DFT results

| Crystal | Space group | Case | Functional | Remark | Result |
|---|---|---|---|---|---|
| Ru | P63/mmc | N-S pair (interstitial N and S on Ru's site), 96-site supercell, 4.33 Å apart, sharing 1 host neighbour, N beside 5 Ru | RPBE on rescaled r²SCAN geometries | not checked against measurements; the interaction reaches far, so further shells and periodic images may matter | binding energy of the complex (positive if association is favoured) 0.334 eV |
| cubic Al | Fm-3m, #225 | interstitial H paired with Ru substituting for Al, 4.41 Å pair in a 108-site cell, 1 host atom common to both first shells, H–Al coordination number 4 | RPBE on rescaled r²SCAN geometries | not checked against measurements | binding energy of the complex (positive if association is favoured) -0.006 eV |
| cubic Mo | Im-3m, #229 | W on one Mo site paired with F displaced from the center of a second, vacant Mo site, supercell, N_sites = 108 | r2SCAN | this method missed its lab check on indium's pairs in Cu and Ag; may include binding to the vacancy beside F | binding energy E_b in the most energetically favorable arrangement identified (positive values indicate attraction) 0.008 eV |